Ti5Si3 (pentatitanium trisilicide) (No. 193), Mn5Si3-type crystal, [2-1-10] tensile test, cell otherwise free to relax
functional: DFT-r2SCAN
remark: run without spin, though a magnetic state lies lower at the highest stress
distance between the Ti-Si neighbours that the load stretches most (at 0% tensile strain): 2.560 Å
distance between the Ti-Si neighbours that the load stretches most (at 1% tensile strain): 2.579 Å
distance between the Ti-Si neighbours that the load stretches most (at 2.5% tensile strain): 2.608 Å
distance between the Ti-Si neighbours that the load stretches most (at 5% tensile strain): 2.657 Å
distance between the Ti-Si neighbours that the load stretches most (at 7.5% tensile strain): 2.707 Å
distance between the Ti-Si neighbours that the load stretches most (at 10% tensile strain): 2.759 Å